| compound | case | method | remark | E_diss at 0 K [eV] |
|---|---|---|---|---|
| gas-phase dissociation HfCl2(NEtMe)⁻ → HfCl2⁻ + NEtMe | - | ωB97M-V//ωB97X-D3(BJ) | not checked against measurements | 3.50 |
| gas-phase dissociation HfCp2Cl2⁻ → HfCp2Cl + Cl⁻ | - | ωB97M-V//ωB97X-D3(BJ) | not checked against measurements | 1.67 |
| gas-phase dissociation LaEtCl2⁻ → LaCl2 + C2H5⁻ | - | ωB97M-V//ωB97X-D3(BJ) | not checked against measurements | 3.93 |
| breakup of the free negative ion SbOF⁻ into SbF⁻ and O fragments | - | ωB97M-V//ωB97X-D3(BJ) | not checked against measurements | 4.95 |
| the gas-phase dissociation Re(OH)4⁻ → Re(OH)3⁻ + OH | - | ωB97M-V//ωB97X-D3(BJ) | not checked against measurements; a ground state's spin is unsure | 4.48 |
| gas-phase unimolecular decomposition of the CO(OH)2 cation to C(OH)2 + O⁺ | parent molecule: carbonic acid | ωB97M-V//ωB97X-D3(BJ) | not checked against measurements | 9.39 |
| VH2 + H⁺ dissociation channel of the isolated, rearranged VH3⁺ ion | - | ωB97M-V//ωB97X-D3(BJ) | not checked against measurements | 8.78 |
| the gas-phase dissociation Nb(NH2)4⁺ → Nb(NH2)3 + NH2⁺ | - | ωB97M-V//ωB97X-D3(BJ) | not checked against measurements | 9.37 |
| the gas-phase dissociation NbEtF4⁻ → NbEtF3⁻ + F | - | ωB97M-V//ωB97X-D3(BJ) | not checked against measurements; a ground state's spin is unsure | 5.99 |
| the gas-phase dissociation Ru(Me-amd)(CO)⁻ → Ru(Me-amd)⁻ + CO | Me-amd: N,N'-dimethylacetamidinato | ωB97M-V//ωB97X-D3(BJ) | not checked against measurements; far from the other functionals | 2.80 |
| the gas-phase dissociation SrCl⁻ → Sr + Cl⁻ | - | ωB97M-V//ωB97X-D3(BJ) | not checked against measurements | 1.74 |
| gas-phase dissociation SnH(vinyl)⁺ (rearranged) → Sn(vinyl)⁺ + H | - | ωB97M-V//ωB97X-D3(BJ) | not checked against measurements | 2.72 |
| gas-phase dissociation SiMe(OSiH3)⁺ → SiMe + SiH3O⁺ (rearranged) | - | ωB97M-V//ωB97X-D3(BJ) | not checked against measurements | 3.64 |
| the gas-phase dissociation AlMeF2⁻ → AlF2⁻ + CH3 | - | ωB97M-V//ωB97X-D3(BJ) | not checked against measurements | 1.93 |
| the gas-phase dissociation Et2O⁺ → CH3CH2OCH2CH2 + H⁺ | parent molecule: diethyl ether | ωB97M-V//ωB97X-D3(BJ) | not checked against measurements | 8.43 |
| removal of one neutral hydrogen atom from C2H5I⁺ in vacuum to leave CH3CHI⁺ | parent molecule: iodoethane | ωB97M-V//ωB97X-D3(BJ) | not checked against measurements | 2.66 |
| gas-phase dissociation iPr⁺ → CMe2⁺ + H | parent molecule: isopropyl radical | ωB97M-V//ωB97X-D3(BJ) | not checked against measurements | 4.60 |
| gas-phase fragmentation reaction [IrF(NH2)]⁺ → [NH2]⁺ + IrF | - | ωB97M-V//ωB97X-D3(BJ) | not checked against measurements; includes a large, rough spin-orbit shift | 5.69 |
| gas-phase reaction RuI(CO)4⁻ → Ru(CO)4 + I⁻ | - | ωB97M-V//ωB97X-D3(BJ) | not checked against measurements | 1.70 |
| gas-phase dissociation SiF3(SMe)⁺ → SiF3⁺ + SMe | - | ωB97M-V//ωB97X-D3(BJ) | not checked against measurements | 3.29 |
| the gas-phase dissociation AlMe3(OMe2)⁺ → AlMe3⁺ + Me2O | - | ωB97M-V//ωB97X-D3(BJ) | not checked against measurements | 1.89 |
| gas-phase dissociation AlMe2(nPr)⁺ → AlMe(nPr)⁺ + CH3 | - | ωB97M-V//ωB97X-D3(BJ) | not checked against measurements | 1.12 |
| gas-phase unimolecular decomposition of the (SiH3)2O cation to SiH2(OSiH3) + H⁺ | - | ωB97M-V//ωB97X-D3(BJ) | not checked against measurements | 6.80 |
| the gas-phase dissociation SiCl2(OEt)⁻ → SiCl2 + OEt⁻ | - | ωB97M-V//ωB97X-D3(BJ) | not checked against measurements | 3.96 |
| gas-phase dissociation BF3(OH2)⁻ (in loosely held pieces) → BF2(OH2)⁻ (as loosely held pieces) + F | - | ωB97M-V//ωB97X-D3(BJ) | not checked against measurements | 5.86 |
| gas-phase dissociation Si(allyl)F3⁻ → SiF3 + allyl⁻ | - | ωB97M-V//ωB97X-D3(BJ) | not checked against measurements; the ion is at best metastable | 2.46 |
| gas-phase dissociation SnH3Me⁻ → SnH2Me + H⁻ | - | ωB97M-V//ωB97X-D3(BJ) | not checked against measurements; the ion is at best metastable | 1.83 |
| the gas-phase dissociation IrCp(CO)(PMe3)⁺ → IrCp(CO)⁺ + PMe3 | - | ωB97M-V//ωB97X-D3(BJ) | not checked against measurements | 3.71 |
| removal of one neutral iodine atom from PtI2⁺ in vacuum to leave PtI⁺ | - | ωB97M-V//ωB97X-D3(BJ) | not checked against measurements; unsure, as CCSD(T) disagrees; includes a large, rough spin-orbit shift; the ion may have a lower form | 1.68 |
| gas-phase dissociation AlMe2(CF3)⁻ → AlMe(CF3) + CH3⁻ | - | ωB97M-V//ωB97X-D3(BJ) | not checked against measurements | 4.14 |
| gas-phase reaction CF3CH2I⁻ → CF3CHI + H⁻ | parent molecule: 1,1,1-trifluoro-2-iodoethane | ωB97M-V//ωB97X-D3(BJ) | not checked against measurements | 4.59 |
| removal of one neutral chlorine atom from WSCl4⁺ in vacuum to leave WSCl3⁺ | - | ωB97M-V//ωB97X-D3(BJ) | not checked against measurements | 0.59 |